Simulation summary

According to r2SCAN+rVV10, an isolated slab with 6 metal-atom layers built from bulk ferroelectric Pca21 HfO2 in the (001) orientation (polar axis c, 1×2 cell, with 2 × (OH⁻ added on the positive face and H⁺ added on the negative face), doped with 1 Y for Hf and 1 interstitial H per 52 Å² cell, dopants in the middle layers) (remark: not checked against measurements; includes a lasting rearrangement of the host) has an average effective coordination number of Y of 7.6, a mean Y bond distance of 2.318 Å, an average Bader charge of Y of 2.25 e, a nearest Y–H separation of 3.08 Å and a mean bond-vector change far from the dopant atoms of 0.13 Å.

At the r2SCAN+rVV10 level, an isolated slab with 6 metal-atom layers built from bulk ferroelectric Pca21 Hf0.5Zr0.5O2 in the (100) orientation (polar axis c, Hf and Zr in alternate planes, 1×2 cell, bare, doped with 2 Y for Hf and 1 O vacancy per 51 Å² cell, dopants in the outermost cation layer at the face with the lower vacuum level before doping) (remark: not checked against measurements; the doped film is only metastable) shows an average effective coordination number of Y of 4.6, a mean Y bond distance of 2.204 Å, an average Bader charge of Y of 2.21 e, a d_min(Y–Y) of 3.79 Å, a separation of the closest Y–V_O pair of 2.42 Å and a mean bond-vector change far from the dopant atoms of 0.02 Å.